Simulation summary

At the derived from the RPA on formation and cohesion (on PBEsol's orbitals) level, Al2Si2Y (space group P-3m1) shows a RPA heat of formation per unit mass of 0.994 kJ/g.

According to derived from the RPA on formation and cohesion (on PBEsol's orbitals), NiSc (space group Pm-3m) has a RPA heat of formation per unit mass of 0.915 kJ/g.

At the derived from the RPA on formation and cohesion (on PBEsol's orbitals) level, CoSiV (space group Pnma) shows a RPA heat of formation per unit mass of 1.154 kJ/g.

At the derived from the RPA on formation and cohesion (on PBEsol's orbitals) level, BeScSi (space group P6_3/mmc) shows a RPA heat of formation per unit mass of 2.124 kJ/g.

According to derived from the RPA on formation and cohesion (on PBEsol's orbitals), AlB2 (space group P6/mmm) has a RPA heat of formation per unit mass of 0.324 kJ/g.

At the derived from the RPA on formation and cohesion (on PBEsol's orbitals) level, YNi2Si2 (space group P4/nmm) shows a RPA heat of formation per unit mass of 1.486 kJ/g.

According to derived from the RPA on formation and cohesion (on PBEsol's orbitals), NiSi2Y (space group Cmcm) has a RPA heat of formation per unit mass of 1.546 kJ/g.